First-principles data

formula, system, functional, Si-Br distance (bond to the leaving group) [Å], Si-F distance (new bond) [Å], angle between the new bond and the bond to the leaving group [degrees]
intermediate in the aqueous cleavage of the Si-Br bond of Si(SiH3)3-Br (a cluster model of silicon after a halogen's etch) by F⁻, "6 further explicit waters, etchant at 1 mol/L, associative path; at this point: adduct", B3LYP-D4/C-PCM, 2.895, 1.738, 180